Calculations on AlRuBi₂O₆ [No. 148] with r²SCAN yield a net magnetization of 0.10 μB per atom.
Calculations on MoCo2 [Fd-3m] (+2.4% biaxial strain in the (001) plane) with PBE yield a net magnetization of 0.60 μB per atom.
When LaCoO3 (phase not stated) is measured, the saturation moment per atom is 0.12 μB (10 K, tensile-strained epitaxial film on LSAT(110), magnetization curve). With PBEsol, we obtain for cubic LaCoO3 [Pm-3m] (at 10 GPa) (remark: doubtful) a net magnetization of 0.29 μB per atom.
With AM05, we obtain for AuCo [No. 166] a net magnetization of 0.88 μB per atom.